DFT results

compound & symmetry & system & method & remark & result \\
\hline
hexagonal GaN & - & O atom occupying a N lattice site neighboring a Ga-site vacancy, charge -1, spin 1/2, about C1 symmetry, nucleus: N with 4 Ga at 1.95 to 1.96 Å, 2.98 Å from the atom with the most spin & DD-PBE0 on HSE06 geometries & - & ¹⁴N isotropic hyperfine coupling constant 3.83 MHz; ¹⁴N dipolar HFCC A_dip (A∥ = A_iso + 2A_dip) 2.22 MHz; ¹⁴N quadrupole coupling constant e²qQ/h 0.09 MHz; local spin population from Voronoi analysis 0.038 electrons \\
sinoite (Si₂N₂O) & - & Ge atom occupying a Si lattice site, charge -1, spin 1/2, about C1 symmetry, nucleus: N with 2 Si at 1.69 to 1.70 Å and 1 Ge at 1.89 Å, 1.89 Å from the atom with the most spin & PBEsol on HSE06 geometries & this charge is never the stable one & ¹⁴N isotropic hyperfine coupling constant 27.5 MHz; ¹⁴N dipolar HFCC A_dip (A∥ = A_iso + 2A_dip) 2.09 MHz; ¹⁴N quadrupole coupling constant e²qQ/h -2.25 MHz; local spin population from Voronoi analysis 0.050 electrons \\
beta-Si₃N₄ & P6₃/m, no. 176 & Ge atom occupying a Si lattice site neighboring O at an interstitial site, charge -1, spin 1/2, about C1 symmetry, nucleus: N with 3 Si at 1.73 to 1.75 Å, 4.88 Å from the atom with the most spin & PBEsol on HSE06 geometries & this charge is never the stable one & ¹⁴N isotropic hyperfine coupling constant 1.35 MHz; ¹⁴N dipolar HFCC A_dip (A∥ = A_iso + 2A_dip) 0.71 MHz; ¹⁴N quadrupole coupling constant e²qQ/h -2.29 MHz; local spin population from Voronoi analysis 0.013 electrons \\
monoclinic HfO2 & P21/c & Al on Hf's site next to N on O's site, charge +1, spin 1/2, on the O site with 3 Hf at a mean 2.08 Å, about C1 symmetry, nucleus: N with 1 O at 1.37 Å, 1 Al at 1.88 Å and 1 Hf at 2.14 Å, part of the defect and with the most spin & DFT-HSE06 & this charge is never the stable one & ¹⁴N isotropic hyperfine coupling constant 34.3 MHz; ¹⁴N dipolar HFCC A_dip (A∥ = A_iso + 2A_dip) 41.0 MHz; ¹⁴N quadrupole coupling constant e²qQ/h -6.01 MHz; asymmetry parameter of the electric-field-gradient (EFG) tensor 0.82; local spin population from Voronoi analysis 0.752 electrons; s contribution to the site's PAW-sphere spin magnetisation 0.022 electrons \\
wurtzite AlN & P63mc & Al on N's site, charge 0, spin 1, about C3v symmetry, nucleus: N with 4 Al at 1.85 to 1.90 Å, 3.1 Å from the atom with the most spin, mean of 3 alike & DFT-HSE06 & - & ¹⁴N isotropic hyperfine coupling constant 1.24 MHz; ¹⁴N dipolar HFCC A_dip (A∥ = A_iso + 2A_dip) 0.40 MHz; ¹⁴N quadrupole coupling constant e²qQ/h -0.88 MHz; asymmetry parameter of the electric-field-gradient (EFG) tensor 0.61; local spin population from Voronoi analysis 0.015 electrons; s contribution to the site's PAW-sphere spin magnetisation 0.001 electrons \\
alpha-Al₂O₃ & R3̄c, no. 167 & N atom occupying an O lattice site neighboring a N atom occupying an O lattice site, charge +1, spin 1/2, about C1 symmetry, nucleus: N with 1 N at 1.42 Å and 3 Al at 1.86 to 2.01 Å, part of the defect, 1.42 Å from the atom with the most spin & r2SCAN on HSE06 geometries & in a test radical the isotropic part was over 25% off the all-electron value & ¹⁴N isotropic hyperfine coupling constant 11.2 MHz; ¹⁴N dipolar HFCC A_dip (A∥ = A_iso + 2A_dip) 14.0 MHz \\
h-BN & - & boron–nitrogen divacancy, at the measured lattice, charge -1, spin 1/2, about C2v symmetry, nucleus: N with 2 B at 1.39 to 1.40 Å, with the most spin, mean of 2 alike & PBEsol on HSE06 geometries & - & ¹⁴N isotropic hyperfine coupling constant 95.7 MHz; ¹⁴N dipolar HFCC A_dip (A∥ = A_iso + 2A_dip) 20.6 MHz; local spin population from Voronoi analysis 0.427 electrons \\